First-principles data

r2SCAN+rVV10//rev-vdW-DF2 predicts that the reaction Ru(acac)2(CO)2(g) + 8 O2(g) → Ru(s) + 10 CO2(g) + 2 CO(g) + 7 H2(g) (acac: acetylacetonate) (remark: this method missed its lab check, putting depositions too far uphill) has an electronic reaction energy ΔE_r of -26.56 eV, a Gibbs free energy of reaction at 200 °C and 1 bar partial pressure of each gas of -33.80 eV, a Gibbs free energy of reaction at 300 °C and 1 bar partial pressure of each gas of -35.04 eV and a Gibbs free energy of reaction at 400 °C and 1 bar partial pressure of each gas of -36.29 eV.
r2SCAN+rVV10//rev-vdW-DF2 predicts that the reaction MoHCp(CO)3(g) + 5 HCOOH(g) → Mo(s) + 13 CO(g) + 8 H2(g) (remark: this method missed its lab check, putting depositions too far uphill) has an electronic reaction energy ΔE_r of 15.75 eV, a Gibbs free energy of reaction at 200 °C and 1 bar partial pressure of each gas of 3.59 eV, a Gibbs free energy of reaction at 300 °C and 1 bar partial pressure of each gas of 1.50 eV and a Gibbs free energy of reaction at 400 °C and 1 bar partial pressure of each gas of -0.59 eV.